Computed values

Ga2AgPt2 (space group P-3m1, No. 164); HISS; softest optical mode frequency at q = 0 (negative if unstable): 73.32 1/cm
W2V3 (space group R-3m, No. 166); PBEsol; density of states within about 0.2 eV of the Fermi energy: 1.024 states/eV per atom; Hill-averaged shear modulus G_H: 68.10 GPa; Hill-averaged Young's modulus: 187.0 GPa; elastic stiffness c11: 329.1 GPa; elastic stiffness c12: 201.2 GPa; elastic stiffness c13: 207.5 GPa
Ag2O3 (silver(III) oxide) (space group Fdd2, No. 43), +3% uniaxial strain parallel to [001]; HLE17; calculated E_gap: 0.74 eV
MoTi3 (space group Immm, No. 71); PET-OMAD-S (machine-learned potential); enthalpy of formation: -0.05 eV atom⁻¹